First-principles data

[MoO₂(C₃H₃O₄)(OH)(H₂O)] dissolved in water, distorted octahedral, singlet, ligand bound by 2 carboxyl O, protonated at carboxyl O; ligand, in any protonation state: malonate by ωB97M-V/SMD//B3LYP-D4 with no outer waters => lowest Wiberg bond order from Mo to the ligand's carboxyl O 0.22, highest Wiberg bond order from Mo to the ligand's carboxyl O 0.38, lowest Wiberg bond order from Mo to oxo 1.75, highest Wiberg bond order from Mo to oxo 1.80, Wiberg bond order from Mo to hydroxide 0.84, Wiberg bond order from Mo to water 0.18
[MoO₂(C₃H₂O₄)(OH)(H₂O)]- in aqueous media, distorted octahedral, singlet, ligand bound by 2 carboxyl O; ligand, in any protonation state: malonate by ωB97M-V/SMD//B3LYP-D4 with no outer waters => lowest Wiberg bond order from Mo to the ligand's carboxyl O 0.32, highest Wiberg bond order from Mo to the ligand's carboxyl O 0.48, lowest Wiberg bond order from Mo to oxo 1.72, highest Wiberg bond order from Mo to oxo 1.73, Wiberg bond order from Mo to hydroxide 0.78, Wiberg bond order from Mo to water 0.15